Simulation summary

hybrid DFT (HSE06) predicts that Co3RuAl2 in Cm (on the lattice of Co3NiAl2) (remark: doubtful: the cell isn't fully relaxed) has a net magnetic moment μ of 0.8 μB/atom. v2-sregTM predicts that VMnIrRh in Pmmm, #47 (ε_biax = +3% in the (001) plane) (remark: doubtful) has a net magnetic moment μ of 0.4 μB/atom. DFT-PBEsol gives RbCo3O6 in C2/m (-1% biaxial strain in the (010) plane) a net magnetic moment μ of 0.2 μB/atom. rVV10 predicts that A15 V3Ga in Pm-3n (remark: doubtful) has a net magnetic moment μ of 0.1 μB/atom. optPBE-vdW predicts that BaCo2Si in Pmmn has a net magnetic moment μ of 0.4 μB/atom. DFT-PBEsol predicts that FePtPdNi in Pmm2, #25 (under biaxial strain of -3.6% in the (100) plane, other dimensions fixed) has a net magnetic moment μ of 1.1 μB/atom. HSE12s predicts that TaNbCo4 in P63mc has a net magnetic moment μ of 1.6 μB/atom. hybrid DFT (HSE06) gives Ce2HfN2S2 in I4/mmm, #139 a net magnetic moment μ of 0.3 μB/atom.